Computed values

| compound | space group | case | method | remark | result |
|---|---|---|---|---|---|
| magnesium zinc mercury telluride MgZnHg<sub>2</sub>Te<sub>4</sub> | No. 121 | - | PET-MAD-S 1.6+D3(BJ) (machine-learned potential) | - | ΔE<sub>f</sub> -0.50 eV per atom |
| Cd2V3O8 | C2/m | - | PET-OMat-S (machine-learned potential) | - | bulk elastic modulus 131 GPa |
| AgCuSiSSe<sub>2</sub> | No. 4 | - | SG4 | - | median ħω of optical transitions 4.032 eV |
| intermetallic Co<sub>8</sub>NiPd | No. 156 | - | r²SCAN | doubtful: it includes the strain energy of another functional's geometry | ΔE<sub>f</sub> 0.03 eV per atom |
| sodium platinum oxide Na<sub>2</sub>PtO<sub>3</sub> | No. 12 | - | MACE-MPA-0 (machine-learned potential) | - | VRH shear modulus G 48.15 GPa; VRH Young's modulus 122.0 GPa; VRH Poisson's ratio 0.267; longitudinal sound velocity v<sub>l</sub> (polycrystalline) 4.734 km s⁻¹; v<sub>t</sub> (polycrystal) 2.667 km s⁻¹; Θ<sub>D</sub> (elastic) 387.8 K |
| intermetallic Li<sub>7</sub>Mg<sub>5</sub>Ni<sub>4</sub>Ag<sub>2</sub> | No. 8 | - | HSE | - | theoretical band gap 0.00 eV |
| calcium subnitride | No. 166 | - | DFT-LDA | - | DOS near E<sub>F</sub> (about ±0.2 eV) 0.308 states/eV per atom; mean Fermi velocity ⟨v<sub>F</sub>⟩ 4.495 10⁵ m/s |
| lithium niobium oxide LiNb<sub>13</sub>O<sub>33</sub> | No. 12 | +2.25% shear deformation between [100] and [010] | BEEF-vdW | doubtful: the cells may differ in a second way, such as a distortion that only some of them made, so their differences needn't come from the stated change | m<sub>e</sub>* 0.88 m₀ |
| A15 V3Si | Pm-3n | +1.5% shear strain between [110] and [001] | TM | doubtful: the cell may not be fully relaxed | DOS near E<sub>F</sub> (about ±0.2 eV) 1.484 states/eV per atom; E<sub>strained</sub> − E<sub>unstrained</sub> 0.899 meV atom⁻¹; stress in shear 1.270 GPa |
| Ta4Mo | R-3m | - | PET-OMat-S (machine-learned potential) | - | volume per atom 17.7 Å³ per atom |
| Zn6SSeTe4 | P3m1, no. 156 | - | GGA-PBEsol | - | m<sub>e</sub>* 0.11 m₀ |
| sodium lanthanum zirconium oxide NaLaZr<sub>2</sub>O<sub>6</sub> | No. 146 | uniaxial [1-100] strain of -2.25% | PET-MAD-S 1.6 (machine-learned potential) | - | E<sub>strained</sub> − E<sub>unstrained</sub> 4.122 meV atom⁻¹; uniaxial tensile stress (negative in compression) -4.369 GPa |